## single Ag adatom on α-cristobalite SiO2(101) with 4.9 F per nm², without surface reaction
PBEsol results
remark: the same calculation in r2SCAN+rVV10 missed its lab check
single-atom adsorption strength relative to the gas-phase atom (higher = more strongly bound): 0.05 eV

## isolated W adatom on F-terminated Si(100)-(2×1) (one F per dimer atom), adsorbate–surface reactions permitted
HSE06+D3(BJ)//r2SCAN+rVV10 results
remark: the same calculation in r2SCAN+rVV10 missed its lab check; it reacts with the surface, and a lower structure may well be missing
single-atom adsorption strength relative to the gas-phase atom (higher = more strongly bound): 4.42 eV

## atomic Ir on single-layer graphene (isolated adatom), without surface reaction
rev-vdW-DF2 results
remark: the same calculation in r2SCAN+rVV10 missed its lab check
single-atom adsorption strength relative to the gas-phase atom (higher = more strongly bound): 1.52 eV

## isolated Rh adatom on clean, distorted cubic TaN(100), without surface reaction
PBEsol results
remark: the same calculation in r2SCAN+rVV10 missed its lab check; a soft, vacancy-free slab, unlike the real crystal
single-atom adsorption strength relative to the gas-phase atom (higher = more strongly bound): 5.24 eV

## single W adatom on Ru(0001), with a quarter layer of O in hcp hollows (2×2), adsorbate–surface reactions permitted
PBEsol results
remark: the same calculation in r2SCAN+rVV10 missed its lab check; it reacts with the surface, and a lower structure may well be missing
single-atom adsorption strength relative to the gas-phase atom (higher = more strongly bound): 8.37 eV

## a single Mn adatom on bare TiN(100), unreacted with the surface
RPBE results
remark: the same calculation in r2SCAN+rVV10 missed its lab check
single-atom adsorption strength relative to the gas-phase atom (higher = more strongly bound): 1.02 eV

## single iridium atom on the (0001) face of titanium, without surface reaction
r2SCAN+rVV10 results
remark: this method missed its lab check; the slab's magnetism may be an artefact
single-atom adsorption strength relative to the gas-phase atom (higher = more strongly bound): 8.04 eV

## a single Au adatom on monolayer WSe2, unreacted with the surface
HSE06+D3(BJ)//r2SCAN+rVV10 results
remark: the same calculation in r2SCAN+rVV10 missed its lab check
single-atom adsorption strength relative to the gas-phase atom (higher = more strongly bound): 0.95 eV

## a single Au adatom on a free monolayer of MoS2, with one top S in 16 missing, unreacted with the surface
rev-vdW-DF2 results
remark: the same calculation in r2SCAN+rVV10 missed its lab check
single-atom adsorption strength relative to the gas-phase atom (higher = more strongly bound): 2.89 eV

## single Mo adatom on uncoated GaN(10-10), without surface reaction
rev-vdW-DF2 results
remark: the same calculation in r2SCAN+rVV10 missed its lab check
single-atom adsorption strength relative to the gas-phase atom (higher = more strongly bound): 3.34 eV

## one Ta atom adsorbed on bare NiSi(010) (Pnma, b < a and b < c), adsorbate–surface reactions permitted
RPBE results
remark: the same calculation in r2SCAN+rVV10 missed its lab check; may include a change of the surface itself; it reacts with the surface, and a lower structure may well be missing; the thin slab distorts; the surface is metastable, as it has a lower form
single-atom adsorption strength relative to the gas-phase atom (higher = more strongly bound): 6.97 eV

## a single Ir adatom on Cu(111), unreacted with the surface
RPBE results
remark: the same calculation in r2SCAN+rVV10 missed its lab check
single-atom adsorption strength relative to the gas-phase atom (higher = more strongly bound): 3.59 eV